First-principles data

GaN(0001) with 0.75 ML Cl (three per four top-layer Ga atoms), recoil ejection of Cl from the surface, one trajectory with 4.642 eV imparted along the outward normal to the topmost atom, Cl, held to the surface by 1 Cl-Ga bond, 1.05 nm² surface cell at 0 K by r2SCAN molecular dynamics → normal kinetic energy of the Cl atom at 10.46 fs 3.78 eV, normal kinetic energy of the Cl atom at 23.32 fs 2.59 eV, normal kinetic energy of the Cl atom at 38.99 fs 1.71 eV, normal kinetic energy of the Cl atom at 55.83 fs 1.17 eV, normal kinetic energy of the Cl atom at 75.48 fs 0.94 eV
Si0.5Ge0.5(100)-(2×1), with one H on each dimer atom, then modified (H replaced by Cl: 4.9 per nm²), recoil ejection of Cl from the surface, kick along the outward normal to the Cl atom, which has 1 Cl-Ge bond to the surface and is outermost, 1.22 nm² cell at 0 K, one trajectory after a recoil of 3.997 eV by r2SCAN molecular dynamics → normal kinetic energy of the Cl atom at 13.2 fs 3.01 eV, normal kinetic energy of the Cl atom at 26.4 fs 2.00 eV, normal kinetic energy of the Cl atom at 41.8 fs 1.26 eV, normal kinetic energy of the Cl atom at 63.8 fs 0.76 eV, normal kinetic energy of the Cl atom at 90.2 fs 0.51 eV
initially bare TiN(111), ending in Ti, then modified (N replaced by 3 Cl: 1.1 per nm²), recoil ejection of Cl from the surface, outermost Cl atom with 3 Cl-Ti bonds to the surface, 5.44 eV recoil along the outward surface normal, 0.93 nm² cell, 0 K, single trajectory by r2SCAN molecular dynamics → normal kinetic energy of the Cl atom at 9.78 fs 4.69 eV, normal kinetic energy of the Cl atom at 21.14 fs 3.46 eV, normal kinetic energy of the Cl atom at 34.5 fs 2.44 eV, normal kinetic energy of the Cl atom at 47.62 fs 1.80 eV, normal kinetic energy of the Cl atom at 64.46 fs 1.29 eV, normal kinetic energy of the Cl atom at 86.91 fs 0.96 eV
chlorine-modified monoclinic ZrO2(-111) (formerly bare, O substituted by 2 Cl, 0.8 per nm²), recoil ejection of Cl from the surface, single trajectory, Cl bonded to 2 Zr atoms of the slab and 0.16 Å lower than the highest atom, given 6.208 eV of kinetic energy along the outward normal, 1.33 nm² supercell, T = 0 K by r2SCAN molecular dynamics → normal kinetic energy of the Cl atom at 85.04 fs 1.69 eV
initially bare Ru(0001), then modified (added Cl: 15.9 per nm²), recoil ejection of Cl from the surface, kick along the outward normal to the Cl atom, which has 1 Cl-Ru bond to the surface and is outermost, 0.76 nm² cell at 0 K, one trajectory after a recoil of 3.496 eV by r2SCAN molecular dynamics → normal kinetic energy of the Cl atom at 13.69 fs 2.84 eV, normal kinetic energy of the Cl atom at 25.8 fs 2.00 eV, normal kinetic energy of the Cl atom at 43.33 fs 1.17 eV, normal kinetic energy of the Cl atom at 68.72 fs 0.63 eV, normal kinetic energy of the Cl atom at 98.86 fs 0.39 eV, normal kinetic energy of the Cl atom at 134.59 fs 0.29 eV